A (11-20) slab of InGaNAs (space group P3m1) (7.4-Å-thick slab) was studied in DFT (PBE), where its electron affinity (EA) equals 4.38 eV. Within r2SCAN meta-GGA, the (101) surface of InTe (space group I4/mcm) (5.4 Å film) is found to have an ionization potential of 4.77 eV. A sheet of BiSbTe3 (space group P2/m) (2 layers) was studied in HSE06@PBE, where its calculated E_gap equals 0.70 eV. A (110) slab of HfTa2Mo2C5 (space group C2/m) (11.9-Å-thick slab) was studied in DFT (PBE), where its electronic DOS in a window of about ±0.2 eV centered on the Fermi energy equals 0.361 states/eV per atom. Within PBE+D3(BJ), the (010) surface of InGa4As3Sb2 (space group Imm2) (8.5 Å film) is found to have an ionization potential of 4.50 eV. Within SCAN, a neutral vacant Zn site in CdZnGe2O6 (space group R3) (supercell of 40 atoms) is found to have a calculated widest DOS gap near the Fermi level E_F of 2.614 eV and a calculated HOMO-LUMO energy gap ΔE_HL of 0.000 eV. Within PBE+D3(BJ), Ga2TeS (space group P-6m2) is found to have an E_f of -0.46 eV atom⁻¹. W6Mo (space group P-1) was studied in DFT (PBE), where its electronic DOS in a window of about ±0.4 eV centered on the Fermi energy equals 0.507 states/eV per atom.